When Fe3Ir5 (space group Cmmm) (temperature: 1600) is calculated with PET-OMat, the difference between the largest and the smallest expansion along the cell's axes, from 300 K to 1600 K, in dynamics under a universal potential is 2.6 10⁻⁶/K.
When farringtonite-type MgCo<sub>2</sub>(PO<sub>4</sub>)<sub>2</sub> (temperature: 1600) is calculated with PET-OMat, the difference between the largest and the smallest expansion along the cell's axes, from 300 K to 1600 K, in dynamics under a universal potential is 24.1 10⁻⁶/K.
When HfTa<sub>2</sub>N (space group P4/nmm) (temperature: 1600) is calculated with PET-MAD, the difference between the largest and the smallest expansion along the cell's axes, from 300 K to 1600 K, in dynamics under a universal potential is 6.4 10⁻⁶/K.
We ran PET-MAD on Hf<sub>2</sub>Al<sub>4</sub>C<sub>5</sub> (space group R-3m) (temperature: 1600) and found that its difference between the largest and the smallest expansion along the cell's axes, from 300 K to 1600 K, in dynamics under a universal potential is 1.2 10⁻⁶/K.
When HfMoC<sub>2</sub> (space group R3m) (temperature: 1600) is calculated with PET-MAD, the difference between the largest and the smallest expansion along the cell's axes, from 300 K to 1600 K, in dynamics under a universal potential is 0.5 10⁻⁶/K.
When PaRu<sub>2</sub>Al (space group P4/mmm) (temperature: 1600) is calculated with PET-MAD, the difference between the largest and the smallest expansion along the cell's axes, from 300 K to 1600 K, in dynamics under a universal potential is 6.4 10⁻⁶/K.
When Ca2Rh3Sb (space group R-3m) (temperature: 1600) is calculated with PET-MAD, the difference between the largest and the smallest expansion along the cell's axes, from 300 K to 1600 K, in dynamics under a universal potential is 5.5 10⁻⁶/K.
We ran PET-MAD on Ti<sub>4</sub>BN<sub>2</sub> (space group Cmcm) (temperature: 1600) and found that its difference between the largest and the smallest expansion along the cell's axes, from 300 K to 1600 K, in dynamics under a universal potential is 2.7 10⁻⁶/K.